Relaxed structures from a DFT study of the reaction InMe3 → InMe2* + Me* (dissociative adsorption) on bare rutile TiO2(110)

They can include metastable forms and reference structures, such as a clean host or a free molecule. Learned potentials proposed many of the starting structures, and made any amorphous part.

A slab (C3H21InO78Ti36), relaxed in r2SCAN+rVV10 with the first 54 atoms held:
139
Lattice="10.9719 0 0 3.3121 10.4601 0 0 0 27.5" pbc="T T F"
H 0.693 0.504 6
H 3.074 2.247 6
H 5.455 3.991 6
H 7.835 5.734 6
H 10.216 7.477 6
H 12.597 9.221 6
H 6.201 1.511 6.433
O 2.484 1.582 6.391
O 4.865 3.325 6.391
H 8.581 3.255 6.433
H 10.962 4.998 6.433
O 7.245 5.068 6.391
H 2.371 6.741 6.433
O 9.626 6.812 6.391
H 4.751 8.485 6.433
O 12.007 8.555 6.391
H 7.132 10.228 6.433
O 3.415 10.299 6.391
O 6.676 0.872 7.001
O 9.057 2.615 7.001
O 11.438 4.358 7.001
O 2.846 6.102 7.001
O 5.227 7.845 7.001
O 7.608 9.588 7.001
Ti 0 0 8.27
Ti 5.486 0 8.27
O 9.032 0.152 8.27
O 4.321 1.591 8.27
Ti 2.381 1.743 8.27
Ti 7.867 1.743 8.27
O 11.413 1.895 8.27
O 6.701 3.335 8.27
Ti 4.761 3.487 8.27
Ti 10.247 3.487 8.27
O 2.821 3.639 8.27
O 9.082 5.078 8.27
Ti 1.656 5.23 8.27
Ti 7.142 5.23 8.27
O 5.202 5.382 8.27
O 11.463 6.821 8.27
Ti 4.037 6.973 8.27
Ti 9.523 6.973 8.27
O 7.583 7.125 8.27
O 2.871 8.565 8.27
Ti 6.417 8.717 8.27
Ti 11.903 8.717 8.27
O 9.963 8.869 8.27
O 5.252 10.308 8.27
O 6.676 0.872 9.538
O 9.057 2.615 9.538
O 11.438 4.358 9.538
O 2.846 6.102 9.538
O 5.227 7.845 9.538
O 7.608 9.588 9.538
O 2.397 1.733 10.309
O 4.779 3.477 10.305
O 7.162 5.223 10.307
O 9.537 6.966 10.309
O 11.92 8.71 10.306
O 3.332 10.456 10.309
Ti 1.233 0.842 11.482
Ti 3.604 2.584 11.472
Ti 5.989 4.327 11.47
Ti 8.366 6.065 11.478
O 11.876 6.262 11.547
Ti 10.745 7.816 11.466
O 3.29 8.009 11.547
Ti 13.134 9.559 11.465
O 8.643 0.697 11.554
O 4.738 1.029 11.562
O 11.023 2.44 11.556
O 7.122 2.774 11.561
O 2.432 4.183 11.56
O 9.501 4.518 11.556
O 4.81 5.925 11.56
O 7.19 7.668 11.556
O 9.572 9.411 11.554
O 5.669 9.747 11.558
Ti 6.702 0.847 11.685
Ti 9.087 2.584 11.683
Ti 11.464 4.333 11.673
Ti 2.869 6.081 11.68
Ti 5.256 7.816 11.676
Ti 7.635 9.561 11.685
O 4.785 3.469 12.826
O 7.166 5.224 12.85
O 9.54 6.968 12.85
O 11.918 8.71 12.846
O 2.392 1.727 12.854
O 3.324 10.45 12.85
O 6.699 0.851 13.528
O 9.079 2.607 13.53
O 11.447 4.363 13.522
O 2.833 6.132 13.518
O 5.229 7.843 13.525
O 7.618 9.571 13.53
Ti 0.016 0 14.647
Ti 4.773 3.485 14.622
Ti 9.529 6.968 14.646
Ti 11.913 8.717 14.641
Ti 2.398 1.748 14.667
Ti 7.145 5.224 14.659
O 4.31 1.625 14.922
O 6.686 3.365 14.925
O 2.859 3.61 14.858
O 5.232 5.346 14.863
O 9.074 0.106 14.968
Ti 7.876 1.737 15.012
O 11.445 1.849 14.956
Ti 10.246 3.479 15.008
O 9.07 5.117 14.963
Ti 12.617 5.225 14.977
O 11.454 6.859 14.977
Ti 4.055 6.986 14.984
O 7.627 7.087 14.959
O 2.848 8.591 14.98
Ti 6.434 8.722 15.011
O 10.006 8.823 14.969
O 5.229 10.338 14.966
Ti 8.813 10.457 15.012
O 6.68 0.878 16.077
O 9.063 2.616 16.076
O 11.461 4.357 16.06
O 2.919 6.006 16.087
O 5.233 7.828 16.064
O 7.616 9.591 16.076
H 3.608 2.127 17.244
H 1.952 2.865 17.21
H 6.327 4.134 17.282
H 6.113 5.928 17.298
C 2.896 2.78 17.755
C 5.892 4.987 17.807
In 3.707 4.811 18.079
H 2.68 2.326 18.724
H 6.354 5.024 18.796
H 12.558 6.186 19.099
H 3.029 7.219 19.166
C 2.649 6.211 19.338
H 2.773 5.969 20.394

A slab (C3H21InO78Ti36), relaxed in r2SCAN+rVV10 with the first 54 atoms held:
139
Lattice="10.9719 0 0 3.3121 10.4601 0 0 0 27.5" pbc="T T F"
H 0.693 0.504 6
H 3.074 2.247 6
H 5.455 3.991 6
H 7.835 5.734 6
H 10.216 7.477 6
H 12.597 9.221 6
H 6.201 1.511 6.433
O 2.484 1.582 6.391
O 4.865 3.325 6.391
H 8.581 3.255 6.433
H 10.962 4.998 6.433
O 7.245 5.068 6.391
H 2.371 6.741 6.433
O 9.626 6.812 6.391
H 4.751 8.485 6.433
O 12.007 8.555 6.391
H 7.132 10.228 6.433
O 3.415 10.299 6.391
O 6.676 0.872 7.001
O 9.057 2.615 7.001
O 11.438 4.358 7.001
O 2.846 6.102 7.001
O 5.227 7.845 7.001
O 7.608 9.588 7.001
Ti 0 0 8.27
Ti 5.486 0 8.27
O 9.032 0.152 8.27
O 4.321 1.591 8.27
Ti 2.381 1.743 8.27
Ti 7.867 1.743 8.27
O 11.413 1.895 8.27
O 6.701 3.335 8.27
Ti 4.761 3.487 8.27
Ti 10.247 3.487 8.27
O 2.821 3.639 8.27
O 9.082 5.078 8.27
Ti 1.656 5.23 8.27
Ti 7.142 5.23 8.27
O 5.202 5.382 8.27
O 11.463 6.821 8.27
Ti 4.037 6.973 8.27
Ti 9.523 6.973 8.27
O 7.583 7.125 8.27
O 2.871 8.565 8.27
Ti 6.417 8.717 8.27
Ti 11.903 8.717 8.27
O 9.963 8.869 8.27
O 5.252 10.308 8.27
O 6.676 0.872 9.538
O 9.057 2.615 9.538
O 11.438 4.358 9.538
O 2.846 6.102 9.538
O 5.227 7.845 9.538
O 7.608 9.588 9.538
O 2.401 1.727 10.302
O 4.793 3.481 10.308
O 7.163 5.217 10.318
O 9.534 6.952 10.308
O 11.928 8.704 10.302
O 3.335 10.445 10.307
Ti 3.618 2.586 11.448
Ti 10.743 7.804 11.449
O 8.645 0.69 11.542
Ti 1.231 0.837 11.468
O 11.027 2.434 11.541
O 2.433 4.179 11.542
Ti 6.005 4.331 11.5
Ti 8.358 6.055 11.499
O 9.576 9.409 11.542
Ti 13.132 9.55 11.468
O 4.743 1.03 11.56
O 7.123 2.772 11.573
O 9.501 4.514 11.572
O 4.812 5.924 11.557
O 11.881 6.257 11.559
O 7.194 7.669 11.557
O 3.29 8.002 11.564
O 5.673 9.746 11.565
Ti 6.708 0.837 11.672
Ti 9.091 2.579 11.686
Ti 11.47 4.326 11.672
Ti 2.877 6.07 11.682
Ti 5.259 7.812 11.688
Ti 7.638 9.558 11.682
O 2.396 1.737 12.841
O 4.761 3.476 12.833
O 9.546 6.98 12.834
O 11.918 8.71 12.841
O 3.327 10.454 12.845
O 7.153 5.229 12.877
O 6.711 0.842 13.522
O 9.095 2.574 13.527
O 11.465 4.323 13.522
O 2.859 6.08 13.528
O 5.245 7.832 13.532
O 7.634 9.577 13.528
Ti 2.402 1.728 14.635
Ti 4.776 3.471 14.624
Ti 9.545 6.963 14.624
Ti 11.923 8.701 14.635
Ti 3.334 10.443 14.641
Ti 7.163 5.214 14.729
O 4.308 1.611 14.949
O 6.684 3.334 14.893
O 9.1 5.103 14.893
O 5.232 5.316 14.938
O 7.648 7.085 14.939
O 9.086 0.099 14.977
Ti 7.874 1.709 14.987
O 11.459 1.836 14.976
Ti 10.289 3.477 14.986
O 2.864 3.579 14.964
Ti 1.686 5.221 15.005
O 11.459 6.848 14.95
Ti 4.059 6.959 15.013
O 2.864 8.589 14.958
Ti 6.436 8.7 15.014
O 10.02 8.818 14.965
O 5.242 10.33 14.958
Ti 8.809 10.437 15.005
O 6.695 0.869 16.06
O 9.053 2.632 16.096
O 11.445 4.348 16.06
O 2.866 6.086 16.076
O 5.255 7.819 16.077
O 7.629 9.573 16.076
H 6.554 4.484 16.981
H 8.034 5.557 16.968
C 7.353 4.946 17.565
H 6.878 5.612 18.285
In 8.576 3.281 18.374
H 8.001 0.618 18.617
H 11.29 3.041 18.628
H 6.483 1.509 18.734
H 10.889 4.756 18.729
C 7.528 1.506 19.039
C 10.581 3.759 19.041
H 7.582 1.436 20.127
H 10.627 3.696 20.13

A slab (C3H21InO78Ti36), relaxed in r2SCAN+rVV10 with the first 54 atoms held:
139
Lattice="10.9719 0 0 3.3121 10.4601 0 0 0 27.5" pbc="T T F"
H 0.693 0.504 6
H 3.074 2.247 6
H 5.455 3.991 6
H 7.835 5.734 6
H 10.216 7.477 6
H 12.597 9.221 6
H 6.201 1.511 6.433
O 2.484 1.582 6.391
O 4.865 3.325 6.391
H 8.581 3.255 6.433
H 10.962 4.998 6.433
O 7.245 5.068 6.391
H 2.371 6.741 6.433
O 9.626 6.812 6.391
H 4.751 8.485 6.433
O 12.007 8.555 6.391
H 7.132 10.228 6.433
O 3.415 10.299 6.391
O 6.676 0.872 7.001
O 9.057 2.615 7.001
O 11.438 4.358 7.001
O 2.846 6.102 7.001
O 5.227 7.845 7.001
O 7.608 9.588 7.001
Ti 0 0 8.27
Ti 5.486 0 8.27
O 9.032 0.152 8.27
O 4.321 1.591 8.27
Ti 2.381 1.743 8.27
Ti 7.867 1.743 8.27
O 11.413 1.895 8.27
O 6.701 3.335 8.27
Ti 4.761 3.487 8.27
Ti 10.247 3.487 8.27
O 2.821 3.639 8.27
O 9.082 5.078 8.27
Ti 1.656 5.23 8.27
Ti 7.142 5.23 8.27
O 5.202 5.382 8.27
O 11.463 6.821 8.27
Ti 4.037 6.973 8.27
Ti 9.523 6.973 8.27
O 7.583 7.125 8.27
O 2.871 8.565 8.27
Ti 6.417 8.717 8.27
Ti 11.903 8.717 8.27
O 9.963 8.869 8.27
O 5.252 10.308 8.27
O 6.676 0.872 9.538
O 9.057 2.615 9.538
O 11.438 4.358 9.538
O 2.846 6.102 9.538
O 5.227 7.845 9.538
O 7.608 9.588 9.538
O 2.409 1.739 10.308
O 4.781 3.476 10.317
O 7.152 5.212 10.307
O 9.543 6.966 10.302
O 11.921 8.709 10.307
O 3.329 10.45 10.303
Ti 8.362 6.061 11.449
Ti 1.236 0.844 11.45
O 11.025 2.439 11.549
Ti 3.62 2.592 11.498
Ti 5.975 4.316 11.497
O 7.192 7.667 11.549
Ti 10.749 7.811 11.468
Ti 13.133 9.556 11.468
O 8.643 0.695 11.554
O 4.74 1.028 11.567
O 7.122 2.773 11.568
O 2.432 4.182 11.56
O 9.501 4.517 11.553
O 4.811 5.924 11.561
O 11.879 6.262 11.553
O 3.289 8.006 11.554
O 9.573 9.41 11.554
O 5.671 9.747 11.554
Ti 6.705 0.842 11.687
Ti 9.086 2.584 11.682
Ti 11.465 4.329 11.673
Ti 2.873 6.076 11.687
Ti 5.257 7.817 11.674
Ti 7.637 9.559 11.681
O 2.388 1.726 12.835
O 7.17 5.23 12.833
O 9.538 6.967 12.841
O 11.919 8.71 12.845
O 3.327 10.454 12.842
O 4.782 3.471 12.873
O 6.697 0.852 13.532
O 9.085 2.601 13.528
O 11.45 4.359 13.522
O 2.847 6.108 13.527
O 5.232 7.84 13.523
O 7.621 9.568 13.529
Ti 2.394 1.735 14.627
Ti 7.161 5.227 14.624
Ti 9.536 6.968 14.634
Ti 11.917 8.711 14.64
Ti 3.328 10.454 14.636
Ti 4.784 3.481 14.722
O 4.292 1.609 14.94
O 6.707 3.375 14.926
O 2.84 3.589 14.903
O 5.254 5.356 14.899
O 9.076 0.102 14.967
Ti 7.883 1.732 15.013
O 11.453 1.844 14.96
Ti 10.252 3.473 15.006
O 9.074 5.114 14.955
Ti 1.651 5.215 14.986
O 11.453 6.855 14.967
Ti 4.064 6.983 14.991
O 7.632 7.081 14.956
O 2.855 8.592 14.967
Ti 6.442 8.718 15.005
O 10.009 8.822 14.966
O 5.233 10.334 14.955
Ti 8.816 10.454 15.014
O 6.683 0.876 16.076
O 9.069 2.612 16.075
O 11.461 4.349 16.06
O 2.883 6.061 16.098
O 5.243 7.824 16.062
O 7.621 9.58 16.076
H 4.032 3.291 16.878
H 5.547 4.283 17.107
C 4.681 3.826 17.581
H 5.039 3.08 18.291
In 3.366 5.421 18.384
H 3.656 8.123 18.648
H 12.144 3.766 18.693
H 11.611 5.449 18.715
H 5.267 7.4 18.732
C 12.386 4.763 19.059
C 4.233 7.289 19.053
H 4.187 7.342 20.142
H 12.371 4.753 20.15

A slab (C3H21InO78Ti36), relaxed in r2SCAN+rVV10 with the first 54 atoms held:
139
Lattice="10.9719 0 0 3.3121 10.4601 0 0 0 27.5" pbc="T T F"
H 0.693 0.504 6
H 3.074 2.247 6
H 5.455 3.991 6
H 7.835 5.734 6
H 10.216 7.477 6
H 12.597 9.221 6
H 6.201 1.511 6.433
O 2.484 1.582 6.391
O 4.865 3.325 6.391
H 8.581 3.255 6.433
H 10.962 4.998 6.433
O 7.245 5.068 6.391
H 2.371 6.741 6.433
O 9.626 6.812 6.391
H 4.751 8.485 6.433
O 12.007 8.555 6.391
H 7.132 10.228 6.433
O 3.415 10.298 6.391
O 6.676 0.872 7.001
O 9.057 2.615 7.001
O 11.438 4.358 7.001
O 2.846 6.102 7.001
O 5.227 7.845 7.001
O 7.608 9.588 7.001
Ti 0 0 8.27
Ti 5.486 0 8.27
O 9.032 0.152 8.27
O 4.321 1.591 8.27
Ti 2.381 1.743 8.27
Ti 7.867 1.743 8.27
O 11.413 1.895 8.27
O 6.701 3.335 8.27
Ti 4.761 3.487 8.27
Ti 10.247 3.487 8.27
O 2.822 3.639 8.27
O 9.082 5.078 8.27
Ti 1.656 5.23 8.27
Ti 7.142 5.23 8.27
O 5.202 5.382 8.27
O 11.463 6.821 8.27
Ti 4.037 6.973 8.27
Ti 9.523 6.973 8.27
O 7.583 7.125 8.27
O 2.871 8.565 8.27
Ti 6.417 8.717 8.27
Ti 11.903 8.717 8.27
O 9.964 8.869 8.27
O 5.252 10.308 8.27
O 6.676 0.872 9.538
O 9.057 2.615 9.538
O 11.438 4.358 9.538
O 2.846 6.102 9.538
O 5.227 7.845 9.538
O 7.608 9.588 9.538
O 2.398 1.732 10.309
O 4.78 3.475 10.305
O 7.163 5.222 10.308
O 9.538 6.964 10.309
O 11.92 8.709 10.306
O 3.333 10.454 10.31
Ti 1.242 0.83 11.482
Ti 3.614 2.569 11.473
Ti 5.997 4.314 11.469
Ti 8.373 6.053 11.478
O 11.877 6.261 11.547
Ti 10.756 7.8 11.464
O 3.292 8.008 11.547
Ti 13.141 9.548 11.465
O 8.643 0.696 11.553
O 4.739 1.027 11.561
O 11.024 2.44 11.555
O 7.123 2.774 11.56
O 2.433 4.183 11.56
O 9.501 4.517 11.556
O 4.81 5.924 11.559
O 7.191 7.668 11.555
O 9.572 9.411 11.553
O 5.671 9.746 11.557
Ti 6.713 0.831 11.684
Ti 9.091 2.58 11.684
Ti 11.474 4.318 11.672
Ti 2.877 6.071 11.68
Ti 5.263 7.806 11.676
Ti 7.642 9.551 11.684
O 4.786 3.469 12.824
O 7.167 5.225 12.849
O 9.541 6.968 12.849
O 11.918 8.71 12.846
O 2.392 1.727 12.854
O 3.324 10.449 12.85
O 6.702 0.848 13.527
O 9.082 2.605 13.529
O 11.45 4.36 13.521
O 2.834 6.13 13.518
O 5.231 7.841 13.525
O 7.62 9.568 13.53
Ti 4.775 3.483 14.621
Ti 9.532 6.966 14.645
Ti 11.912 8.716 14.64
Ti 3.328 10.457 14.647
Ti 2.397 1.747 14.669
Ti 7.145 5.225 14.659
O 4.313 1.624 14.921
O 6.688 3.363 14.919
O 2.861 3.608 14.858
O 5.234 5.344 14.861
O 9.076 0.105 14.968
Ti 7.877 1.735 15.011
O 11.446 1.847 14.956
Ti 10.246 3.479 15.007
O 9.072 5.116 14.962
Ti 12.62 5.222 14.976
O 11.456 6.858 14.975
Ti 4.056 6.986 14.985
O 7.629 7.086 14.959
O 2.851 8.59 14.979
Ti 6.437 8.721 15.01
O 10.007 8.822 14.968
O 5.232 10.337 14.966
Ti 8.812 10.457 15.011
O 6.681 0.878 16.075
O 9.064 2.615 16.074
O 11.462 4.356 16.059
O 2.922 6.003 16.088
O 5.235 7.826 16.064
O 7.616 9.592 16.075
H 3.58 2.108 17.24
H 1.935 2.871 17.211
H 6.33 4.12 17.259
H 6.117 5.916 17.284
C 2.88 2.773 17.75
C 5.898 4.972 17.789
In 3.714 4.799 18.072
H 2.662 2.328 18.723
H 6.366 5.005 18.775
H 12.572 6.136 19.171
H 3.019 7.205 19.157
C 2.673 6.19 19.357
H 2.854 5.964 20.408

A slab (C3H21InO78Ti36), relaxed in r2SCAN+rVV10 with the first 54 atoms held:
139
Lattice="10.9719 0 0 3.3121 10.4601 0 0 0 27.5" pbc="T T F"
H 0.693 0.504 6
H 3.074 2.247 6
H 5.455 3.991 6
H 7.835 5.734 6
H 10.216 7.477 6
H 12.597 9.221 6
H 6.201 1.511 6.433
O 2.484 1.582 6.391
O 4.865 3.325 6.391
H 8.581 3.255 6.433
H 10.962 4.998 6.433
O 7.245 5.068 6.391
H 2.371 6.741 6.433
O 9.626 6.812 6.391
H 4.751 8.485 6.433
O 12.007 8.555 6.391
H 7.132 10.228 6.433
O 3.415 10.299 6.391
O 6.676 0.872 7.001
O 9.057 2.615 7.001
O 11.438 4.358 7.001
O 2.846 6.102 7.001
O 5.227 7.845 7.001
O 7.608 9.588 7.001
Ti 0 0 8.27
Ti 5.486 0 8.27
O 9.032 0.152 8.27
O 4.321 1.591 8.27
Ti 2.381 1.743 8.27
Ti 7.867 1.743 8.27
O 11.413 1.895 8.27
O 6.701 3.335 8.27
Ti 4.761 3.487 8.27
Ti 10.247 3.487 8.27
O 2.821 3.639 8.27
O 9.082 5.078 8.27
Ti 1.656 5.23 8.27
Ti 7.142 5.23 8.27
O 5.202 5.382 8.27
O 11.463 6.821 8.27
Ti 4.037 6.973 8.27
Ti 9.523 6.973 8.27
O 7.583 7.125 8.27
O 2.871 8.565 8.27
Ti 6.417 8.717 8.27
Ti 11.903 8.717 8.27
O 9.963 8.869 8.27
O 5.252 10.308 8.27
O 6.676 0.872 9.538
O 9.057 2.615 9.538
O 11.438 4.358 9.538
O 2.846 6.102 9.538
O 5.227 7.845 9.538
O 7.608 9.588 9.538
O 2.402 1.731 10.297
O 4.792 3.485 10.298
O 7.161 5.222 10.303
O 9.531 6.956 10.299
O 11.924 8.703 10.297
O 3.334 10.446 10.306
Ti 3.63 2.631 11.415
Ti 10.695 7.807 11.415
O 8.643 0.69 11.54
Ti 1.221 0.867 11.462
O 11.027 2.436 11.54
O 2.428 4.184 11.545
O 9.572 9.416 11.545
Ti 13.105 9.571 11.462
Ti 6.691 0.864 11.637
O 4.747 1.031 11.557
O 7.126 2.76 11.563
Ti 11.454 4.349 11.637
Ti 6.033 4.395 11.562
O 9.512 4.507 11.563
O 4.798 5.934 11.559
Ti 8.291 6.045 11.562
O 11.879 6.253 11.557
O 7.189 7.685 11.56
O 3.287 8.004 11.564
O 5.672 9.75 11.564
Ti 9.076 2.601 11.676
Ti 2.864 6.089 11.67
Ti 5.242 7.835 11.679
Ti 7.626 9.574 11.671
O 2.395 1.738 12.839
O 4.765 3.475 12.832
O 7.156 5.225 12.822
O 9.547 6.976 12.832
O 11.918 8.711 12.839
O 3.324 10.457 12.841
O 6.714 0.86 13.526
O 9.09 2.581 13.53
O 11.448 4.327 13.525
O 2.849 6.086 13.536
O 5.237 7.843 13.536
O 7.632 9.589 13.536
Ti 2.405 1.735 14.62
Ti 4.786 3.479 14.616
Ti 9.534 6.956 14.616
Ti 11.916 8.7 14.62
Ti 3.327 10.453 14.628
Ti 7.842 1.695 14.932
O 6.676 3.333 14.94
Ti 10.314 3.506 14.932
O 9.104 5.111 14.941
O 9.082 0.107 14.977
O 4.308 1.617 14.959
O 11.452 1.843 14.976
O 2.864 3.586 14.964
Ti 1.7 5.232 14.995
O 5.215 5.32 14.957
O 11.454 6.85 14.96
Ti 4.052 6.974 15.001
O 7.65 7.103 14.958
O 2.86 8.597 14.966
Ti 6.426 8.711 15.001
O 10.013 8.822 14.964
O 5.237 10.338 14.966
Ti 8.796 10.429 14.996
Ti 7.151 5.229 15.084
O 6.706 0.865 16.057
O 9.052 2.636 16.117
O 11.449 4.335 16.057
O 2.861 6.095 16.081
O 5.25 7.826 16.078
O 7.621 9.582 16.081
C 7.135 5.248 17.203
H 6.513 6.088 17.526
H 6.675 4.334 17.6
H 8.143 5.42 17.601
In 8.783 3.008 18.202
H 10.556 5.054 18.29
H 6.295 1.954 18.376
H 7.479 0.714 18.769
C 7.211 1.758 18.928
H 11.326 3.591 18.893
C 10.413 4.184 18.925
H 7.061 1.945 19.99
H 10.209 4.488 19.952

A slab (C3H21InO78Ti36), relaxed in r2SCAN+rVV10 with the first 54 atoms held:
139
Lattice="10.9719 0 0 3.3121 10.4601 0 0 0 27.5" pbc="T T F"
H 0.693 0.504 6
H 3.074 2.247 6
H 5.455 3.991 6
H 7.835 5.734 6
H 10.216 7.477 6
H 12.597 9.221 6
H 6.201 1.511 6.433
O 2.484 1.582 6.391
O 4.865 3.325 6.391
H 8.581 3.255 6.433
H 10.962 4.998 6.433
O 7.245 5.068 6.391
H 2.371 6.741 6.433
O 9.626 6.812 6.391
H 4.751 8.485 6.433
O 12.007 8.555 6.391
H 7.132 10.228 6.433
O 3.415 10.299 6.391
O 6.676 0.872 7.001
O 9.057 2.615 7.001
O 11.438 4.358 7.001
O 2.846 6.102 7.001
O 5.227 7.845 7.001
O 7.608 9.588 7.001
Ti 0 0 8.27
Ti 5.486 0 8.27
O 9.032 0.152 8.27
O 4.321 1.591 8.27
Ti 2.381 1.743 8.27
Ti 7.867 1.743 8.27
O 11.413 1.895 8.27
O 6.701 3.335 8.27
Ti 4.761 3.487 8.27
Ti 10.247 3.487 8.27
O 2.821 3.639 8.27
O 9.082 5.078 8.27
Ti 1.656 5.23 8.27
Ti 7.142 5.23 8.27
O 5.202 5.382 8.27
O 11.463 6.821 8.27
Ti 4.037 6.973 8.27
Ti 9.523 6.973 8.27
O 7.583 7.125 8.27
O 2.871 8.565 8.27
Ti 6.417 8.717 8.27
Ti 11.903 8.717 8.27
O 9.963 8.869 8.27
O 5.252 10.308 8.27
O 6.676 0.872 9.538
O 9.057 2.615 9.538
O 11.438 4.358 9.538
O 2.846 6.102 9.538
O 5.227 7.845 9.538
O 7.608 9.588 9.538
O 2.403 1.73 10.296
O 4.792 3.485 10.298
O 7.161 5.221 10.303
O 9.531 6.955 10.299
O 11.924 8.702 10.297
O 3.335 10.445 10.306
Ti 3.63 2.631 11.414
Ti 10.697 7.805 11.415
O 8.644 0.69 11.539
Ti 1.224 0.863 11.462
O 11.027 2.435 11.539
O 2.429 4.184 11.544
O 9.572 9.415 11.544
Ti 13.108 9.567 11.462
Ti 6.691 0.862 11.636
O 4.748 1.03 11.557
O 7.126 2.759 11.563
Ti 11.452 4.348 11.636
Ti 6.036 4.39 11.562
O 9.513 4.507 11.563
O 4.799 5.933 11.558
Ti 8.292 6.043 11.562
O 11.879 6.252 11.558
O 7.19 7.684 11.558
O 3.288 8.004 11.564
O 5.672 9.75 11.564
Ti 9.079 2.595 11.675
Ti 2.866 6.085 11.671
Ti 5.244 7.832 11.679
Ti 7.628 9.572 11.671
O 2.394 1.737 12.838
O 4.765 3.474 12.831
O 7.158 5.223 12.822
O 9.547 6.976 12.833
O 11.918 8.711 12.839
O 3.324 10.457 12.841
O 6.715 0.858 13.525
O 9.092 2.58 13.529
O 11.448 4.325 13.526
O 2.85 6.085 13.535
O 5.239 7.841 13.536
O 7.634 9.587 13.536
Ti 2.407 1.734 14.619
Ti 4.786 3.479 14.615
Ti 9.534 6.956 14.617
Ti 11.917 8.698 14.619
Ti 3.328 10.451 14.628
Ti 7.842 1.692 14.931
O 6.676 3.332 14.939
Ti 10.314 3.503 14.933
O 9.104 5.11 14.943
O 9.082 0.105 14.977
O 4.309 1.616 14.959
O 11.453 1.841 14.977
O 2.865 3.584 14.964
Ti 1.699 5.23 14.996
O 5.216 5.319 14.956
O 11.455 6.848 14.96
Ti 4.053 6.971 15
O 7.65 7.101 14.96
O 2.86 8.595 14.965
Ti 6.426 8.709 15.001
O 10.014 8.819 14.965
O 5.238 10.336 14.964
Ti 8.796 10.428 14.995
Ti 7.154 5.226 15.085
O 6.707 0.862 16.056
O 9.051 2.634 16.117
O 11.45 4.334 16.057
O 2.861 6.094 16.08
O 5.25 7.825 16.078
O 7.622 9.582 16.081
C 7.129 5.247 17.204
H 6.501 6.086 17.516
H 6.667 4.335 17.603
H 8.131 5.425 17.612
In 8.766 3.003 18.201
H 6.296 1.898 18.317
H 10.529 5.054 18.292
H 7.487 0.714 18.837
C 7.188 1.758 18.922
H 11.311 3.594 18.882
C 10.395 4.18 18.924
H 6.985 1.998 19.965
H 10.197 4.478 19.953

A slab (C3H21InO78Ti36), relaxed in r2SCAN+rVV10 with the first 54 atoms held:
139
Lattice="10.9719 0 0 3.3121 10.4601 0 0 0 27.5" pbc="T T F"
H 0.693 0.504 6
H 3.074 2.247 6
H 5.455 3.991 6
H 7.835 5.734 6
H 10.216 7.477 6
H 12.597 9.221 6
H 6.201 1.511 6.433
O 2.484 1.582 6.391
O 4.865 3.325 6.391
H 8.581 3.255 6.433
H 10.962 4.998 6.433
O 7.245 5.068 6.391
H 2.371 6.741 6.433
O 9.626 6.812 6.391
H 4.751 8.485 6.433
O 12.007 8.555 6.391
H 7.132 10.228 6.433
O 3.415 10.299 6.391
O 6.676 0.872 7.001
O 9.057 2.615 7.001
O 11.438 4.358 7.001
O 2.846 6.102 7.001
O 5.227 7.845 7.001
O 7.608 9.588 7.001
Ti 0 0 8.27
Ti 5.486 0 8.27
O 9.032 0.152 8.27
O 4.321 1.591 8.27
Ti 2.381 1.743 8.27
Ti 7.867 1.743 8.27
O 11.413 1.895 8.27
O 6.701 3.335 8.27
Ti 4.761 3.487 8.27
Ti 10.247 3.487 8.27
O 2.821 3.639 8.27
O 9.082 5.078 8.27
Ti 1.656 5.23 8.27
Ti 7.142 5.23 8.27
O 5.202 5.382 8.27
O 11.463 6.821 8.27
Ti 4.037 6.973 8.27
Ti 9.523 6.973 8.27
O 7.583 7.125 8.27
O 2.871 8.565 8.27
Ti 6.417 8.717 8.27
Ti 11.903 8.717 8.27
O 9.963 8.869 8.27
O 5.252 10.308 8.27
O 6.676 0.872 9.538
O 9.057 2.615 9.538
O 11.438 4.358 9.538
O 2.846 6.102 9.538
O 5.227 7.845 9.538
O 7.608 9.588 9.538
O 2.404 1.729 10.297
O 4.793 3.483 10.298
O 7.161 5.22 10.303
O 9.532 6.954 10.298
O 11.925 8.702 10.297
O 3.336 10.444 10.306
Ti 3.63 2.63 11.416
Ti 10.696 7.804 11.414
O 8.645 0.689 11.538
Ti 1.222 0.864 11.462
O 11.029 2.435 11.537
O 2.43 4.183 11.542
O 9.573 9.414 11.542
Ti 13.107 9.567 11.462
Ti 6.69 0.86 11.638
O 4.748 1.029 11.559
O 7.127 2.759 11.564
Ti 11.453 4.347 11.634
Ti 6.035 4.39 11.56
O 9.514 4.507 11.563
O 4.799 5.933 11.557
Ti 8.292 6.041 11.564
O 11.88 6.252 11.558
O 7.19 7.683 11.557
O 3.288 8.003 11.566
O 5.672 9.749 11.565
Ti 9.076 2.596 11.676
Ti 2.866 6.085 11.67
Ti 5.244 7.832 11.679
Ti 7.627 9.571 11.669
O 2.395 1.738 12.838
O 4.765 3.475 12.832
O 7.157 5.224 12.822
O 9.546 6.977 12.831
O 11.918 8.711 12.839
O 3.325 10.458 12.842
O 6.718 0.855 13.525
O 9.094 2.576 13.529
O 11.452 4.321 13.524
O 2.853 6.081 13.536
O 5.24 7.837 13.538
O 7.636 9.583 13.536
Ti 2.409 1.732 14.62
Ti 4.787 3.479 14.616
Ti 9.534 6.956 14.615
Ti 11.919 8.695 14.619
Ti 3.33 10.45 14.628
Ti 7.844 1.689 14.936
O 6.678 3.328 14.936
Ti 10.317 3.502 14.929
O 9.106 5.107 14.935
O 9.084 0.104 14.979
O 4.311 1.613 14.955
O 11.455 1.839 14.98
O 2.866 3.581 14.966
Ti 1.7 5.23 14.993
O 5.219 5.316 14.963
O 11.456 6.846 14.955
Ti 4.055 6.969 15.002
O 7.651 7.098 14.962
O 2.862 8.593 14.962
Ti 6.427 8.705 15.002
O 10.015 8.817 14.966
O 5.24 10.334 14.963
Ti 8.796 10.424 14.992
Ti 7.158 5.221 15.086
O 6.708 0.859 16.057
O 9.053 2.634 16.117
O 11.449 4.334 16.054
O 2.86 6.093 16.081
O 5.251 7.824 16.08
O 7.623 9.58 16.08
C 7.155 5.23 17.206
H 6.535 6.067 17.541
H 6.701 4.312 17.598
H 8.167 5.402 17.594
H 6.415 1.75 18.227
In 8.818 3.008 18.208
H 10.602 5.042 18.351
H 11.41 3.534 18.754
C 10.504 4.116 18.913
C 7.199 1.845 18.973
H 7.557 0.846 19.223
H 6.819 2.323 19.875
H 10.379 4.326 19.975
